Computed values

Formula; Space group; Case; Method; Result
β-InSe; P63/mmc; +1% uniaxial strain along [1-100]; PET-OMat-S+D3(BJ) (machine-learned potential); "strain energy Es 0.486 meV/atom; uniaxial stress σ (positive in tension) 0.520 GPa"
Ga3AlPAs3; R3m; +2.4% biaxial strain in the (11-20) plane; DFT-PBEsol; "strain energy Es 12.14 meV/atom; direction-averaged in-plane stress σip (positive for tension) 3.571 GPa"